DFT (PBEsol) predicts that BaTiS₄ (barium titanium sulfide) in C2/c, No. 15 (+1% biaxial strain in the (100) plane) has a cell volume per atom of 27.0 Å3/atom.
MACE-MPA-0 (machine-learned potential) gives Yb₄Bi₂O (ytterbium bismuth oxide) in I4/mmm, No. 139 a lowest ω_opt(Γ) (< 0 if imaginary) of 65.71 cm^-1.
PBE0 predicts that C₅₀H₄₈N₆Se₂ in P1̄, No. 2 has a calculated smallest valence-to-conduction band gap at the same k-point of 1.902 eV.
optPBE-vdW predicts that Cr₂CoGe (chromium cobalt germanide) in P4/mmm, No. 123 has a cell volume per atom of 11.9 Å3/atom.
DFT (PBEsol) gives In₂BiSb (indium bismuth antimonide) in P4̄m2, No. 115 a cell volume per atom of 36.3 Å3/atom.
DFT (PBEsol) predicts that Pb₂CdBeTe₄ (lead cadmium beryllium telluride) in P3m1, No. 156 has an orientationally averaged effective hole mass (harmonic average) of 0.478 m0.
PBEsol+SOC gives Fe₃Pt₂Ni intermetallic in C2/m, No. 12 (at 9 GPa) a DOS within ~0.2 eV of E_F of 0.746 states/eV per atom, a highest spin moment of any atom of 2.690 Bohr magnetons and a maximum on-site orbital magnetic moment (absolute value) of 0.058 Bohr magnetons.
DFT (PBEsol) predicts that CsScSe₂ (cesium scandium selenide) in C2/c, No. 15 (remark: without LO-TO splitting) has a maximum zone-center phonon frequency (no LO-TO splitting) of 365 cm^-1.
WC gives Ni₄In₃Sn₂Sb (nickel indium tin antimonide) in P3m1, No. 156 (-2.4% biaxial strain in the (0001) plane) a DOS within ~0.2 eV of E_F of 0.371 states/eV per atom.
OFR2 gives BeAg2F4 in I-42m a calculated smallest valence-to-conduction band gap at the same k-point of 1.459 eV.
DFT-LDA gives SnGeS₃ in P3̄1m, No. 162 a DOS within ~0.2 eV of E_F of 0.397 states/eV per atom.
r2SCAN meta-GGA predicts that ordered HgGeP₀.₅As₁.₅ in C2, No. 5 has a cell volume per atom of 24.7 Å3/atom.
PET-OMat-S (machine-learned potential) gives CoMn₇B₄ (cobalt manganese boride) in Amm2, No. 38 a B_0 of 219 GPa.
HSE06 hybrid DFT predicts that Cs₂RbAsF₆ in Fm3̄m, No. 225 (+1.2% biaxial strain in the (110) plane) has a calculated E_gap of 5.72 eV.
HSE06 hybrid DFT gives ordered LaSc₁.₅Ga₀.₅N₃ in Pm, No. 6 a heat of formation of -1.35 eV per atom.
DFT (PBEsol) gives ScIrCoGe in F-43m a total magnetic moment per atom of 0.25 μB per atom.